{"formula": "BN", "case": "PKA on the N sublattice, hexagonal BN structure, bonded to 3 B, 192-atom cell at 0 K, at r2SCAN+rVV10's lattice, kicked about 3° off [11-20], 33° from pointing at a bonded neighbour, on a line that passes 0.1 Å from the N atom 2.5 Å ahead", "xc": "r2SCAN molecular dynamics", "remark": "not checked against measurements; from the kinematics of one head-on collision with a free atom", "threshold H ion energy for any lasting displacement damage [eV]": 124, "threshold He ion energy for any lasting displacement damage [eV]": 45.0, "threshold B ion energy for any lasting displacement damage [eV]": 31.6, "threshold F ion energy for any lasting displacement damage [eV]": 31.8, "threshold Ar ion energy for any lasting displacement damage [eV]": 40.5, "threshold As ion energy for any lasting displacement damage [eV]": 58.6}
{"formula": "ordered In0.5Ga0.5As", "case": "PKA on the Ga sublattice, CuAu-ordered zinc blende, PKA bonded to 4 As, 144-atom supercell, 0 K, recoil ≈3° off [-1-1-1], 68° from the nearest bond direction, impact parameter 2.2 Å to the In atom 3.5 Å ahead", "xc": "r2SCAN molecular dynamics", "remark": "not checked against measurements; from the kinematics of one head-on collision with a free atom", "threshold H ion energy for any lasting displacement damage [eV]": 129, "threshold He ion energy for any lasting displacement damage [eV]": 35.3, "threshold B ion energy for any lasting displacement damage [eV]": 15.6, "threshold F ion energy for any lasting displacement damage [eV]": 10.8, "threshold Ar ion energy for any lasting displacement damage [eV]": 7.82, "threshold As ion energy for any lasting displacement damage [eV]": 7.25}
{"formula": "WS2", "case": "PKA on the S sublattice, 2H stacking, PKA with 3 bonded W, 150-atom cell, 0 K, lattice from r2SCAN+rVV10, launched along [-1 0.24 0.76 0.03] (38° from a bonded neighbour), path 0.9 Å from the S atom 3.0 Å in front", "xc": "r2SCAN molecular dynamics", "remark": "not checked against measurements; from the kinematics of one head-on collision with a free atom", "threshold H ion energy for any lasting displacement damage [eV]": 167, "threshold He ion energy for any lasting displacement damage [eV]": 49.9, "threshold B ion energy for any lasting displacement damage [eV]": 26.1, "threshold F ion energy for any lasting displacement damage [eV]": 21.1, "threshold Ar ion energy for any lasting displacement damage [eV]": 19.9, "threshold As ion energy for any lasting displacement damage [eV]": 23.5}
{"formula": "InGaZnO4", "case": "PKA on the O sublattice, layered, Ga/Zn ordering, b < a < c, PKA with 2 Ga and 2 Zn nearest neighbours, 182 atoms, 0 K, fired about 3° off the backward direction of one bond, 62° from the closest bond, 102° from [001], track passing 1.0 Å from the O atom 4.2 Å ahead", "xc": "r2SCAN molecular dynamics", "remark": "this method missed its lab check in oxides; may be off, as a trajectory didn't conserve energy well; may depend on the k-points and the cell's size; from the kinematics of one head-on collision with a free atom", "threshold H ion energy for any lasting displacement damage [eV]": 67.3, "threshold He ion energy for any lasting displacement damage [eV]": 23.4, "threshold B ion energy for any lasting displacement damage [eV]": 15.6, "threshold F ion energy for any lasting displacement damage [eV]": 15.1, "threshold Ar ion energy for any lasting displacement damage [eV]": 18.4, "threshold As ion energy for any lasting displacement damage [eV]": 25.9}
{"formula": "AlAs", "sg": "#216", "case": "PKA on the Al sublattice, [-1 -0.72 0.65] recoil in a 144-atom cell at 0 K, 4-fold As coordination, launched 11° from the vector to a bonded neighbour, initial line of flight passing 0.5 Å from the As atom 2.4 Å ahead", "xc": "r2SCAN molecular dynamics", "remark": "not checked against measurements; from the kinematics of one head-on collision with a free atom", "threshold H ion energy for any lasting displacement damage [eV]": 156, "threshold He ion energy for any lasting displacement damage [eV]": 48.0, "threshold B ion energy for any lasting displacement damage [eV]": 26.4, "threshold F ion energy for any lasting displacement damage [eV]": 22.3, "threshold Ar ion energy for any lasting displacement damage [eV]": 22.4, "threshold As ion energy for any lasting displacement damage [eV]": 27.7}